Calculated properties

* R-3m PtCoO2(01-12)/I-42d ZnGeP2(101): r²SCAN+rVV10 minimum distance across the interface d_min 2.06 Å, interface dipole barrier 0.55 eV